1. the reaction Rh(Me-amd)(CO)2* + H* → Rh(CO)2* + HMe-amd* on Rh(111), HMe-amd: N,N'-dimethylacetamidine, Me-amd: N,N'-dimethylacetamidinate: optB88-vdW//rev-vdW-DF2 (remark: the same calculation in rev-vdW-DF2 missed its lab check; DFT didn't follow the whole path) activation barrier with respect to the separately adsorbed reactants 0.83 eV
2. step in which adsorbed IrF6 and adsorbed B react to give adsorbed IrF5 and adsorbed BF on Ir(111): RPBE//rev-vdW-DF2 (remark: the saddle is only one stage's, and another may be higher; DFT didn't follow the whole path) activation barrier with respect to the separately adsorbed reactants 0.29 eV